Compound	Space group	Case	Functional	Remark	Result	experiment
Er3PbB	No. 221	-	DFT (r2SCAN)	-	DOS within ~0.2 eV of EF 1.661 states/eV per atom; spin polarization ratio near the Fermi energy -87.27 %; highest spin moment of any atom 2.859 Bohr magnetons	-
Mn4Rh4Ir3PtSi4	No. 215	-	DFT (r2SCAN)	-	DOS within ~0.4 eV of EF 0.356 states/eV per atom; spin polarization ratio near the Fermi energy 23.45 %; highest spin moment of any atom 3.871 Bohr magnetons	-
Ga3As2Sb	No. 157	-	PBEsol+D3	-	calculated electronic band gap 0.0 eV	-
IBr3	P-1	at 3 GPa	rev-vdW-DF2	-	cell volume per atom 29 A^3/atom	-
Ca6Cd2N	No. 225	-1% (111) biaxial strain	BEEF-vdW	-	cell volume per atom 29 A^3/atom	-
Sn3SeSTe	No. 15	-	SevenNet-0 (machine-learned potential)	-	lowest Γ-point phonon frequency excluding acoustic modes (imaginary reported as negative) -81.59 cm^-1	-
CaSi2O5	No. 15	in the CaGe2O5 lattice	hybrid DFT (HSE06)	-	calculated minimum direct band gap 5.794 eV	-
HfPdCdAl	No. 216	-	DFT (PBEsol)	-	elastic modulus C44 49.28 GPa; Poisson's ratio (Hill) 0.423	-
ilmenite-type zinc metagermanate	No. 148	-1.5% (11-20) biaxial strain	hybrid DFT (HSE06)	-	strong-absorption edge at α = 10 × 10⁴ cm⁻¹ 5.759 eV; R at 589 nm 9.617 %; RI at 589 nm 1.899; imaginary part of the refractive index at 589 nm 0.000; RI at 193 nm 2.172; imaginary part of the refractive index at 193 nm 0.234	-
Cs6OSe2	No. 164	in the Rb6OSe2 lattice	DFT (r2SCAN)	-	electron effective mass 0.73 m_e	-
In2Al4P3Sb3	No. 115	in the Ga2Al4P3Sb3 lattice	DFT (r2SCAN)	-	mean nearest-neighbour distance 2.452 Å; In-site bond length averaged over the 4 nearest neighbours 2.611 Å	-
WPd3Cu2	P4/mmm	+2% biaxial strain in the (001) plane	HSE03	-	calculated electronic band gap 0.0 eV	-
BaSbAsO6	No. 162	-	DFT (r2SCAN)	-	density 5.393 g/cc; mean nearest-neighbour distance 2.011 Å; lattice parameter along the a axis 5.110 Å; c-axis lattice parameter 11.71 Å; Ba-site bond length averaged over the 6 nearest neighbours 2.693 Å	-
HgIn4As4Se	No. 160	strained +1.5% in shear between [0001] and [1-100]	DFT (PBEsol)	-	total energy per atom referenced to zero strain 0.406 meV atom⁻¹; τ 0.307 GPa	-
Pd3Al	No. 221	-	WC	-	elastic modulus C44 97.76 GPa; Poisson's ratio (Hill) 0.351; longitudinal sound velocity vl (polycrystalline) 5.236 km/s; transverse acoustic velocity vT in polycrystalline form 2.506 km/s; Debye temperature (elastic) 345.2 K	-
TaNb2MoS8	No. 187	-	DFT (LDA)	-	DOS within ~0.4 eV of EF 0.538 states/eV per atom	-
Ba2Sc2O5	No. 12	-	DFT (r2SCAN)	-	median optical transition energy 8.506 eV	-
FeAg2	No. 62	in the FePd2 lattice	DFT (LDA)	-	DOS within ~0.4 eV of EF 0.672 states/eV per atom; spin polarization ratio near the Fermi energy -52.78 %; highest spin moment of any atom 2.601 Bohr magnetons	-
PbGe4Se5	Immm	-	OFR2	doubtful: it includes the strain energy of another functional's geometry	formation energy from the elements -0.2 eV/atom	-
In3BN2P2	No. 156	at p = 1.5 GPa	TM	-	DOS within ~0.2 eV of EF 0.107 states/eV per atom	-
Ga5N2AsSb2	No. 119	-	hybrid DFT (HSE06)	doubtful: it includes the strain energy of another functional's geometry	formation energy from the elements 0.0 eV/atom	-
CsCl-type uranium monoantimonide	-	-	DFT (PBEsol)	-	formation energy from the elements -0.1 eV/atom	USb (Fm-3m): formation enthalpy -138.5 kJ/mol, or -0.7177 eV/atom (298.15 K, direct reaction calorimetry)
AuCu2Sn4	No. 166	-	DFT (PBEsol)	-	cell volume per atom 21 A^3/atom	-
tetragonal SiS2	I-42d	at 6 GPa	rSCAN	-	direction-averaged hole mass mh (harmonic mean) 1.015 m_e	-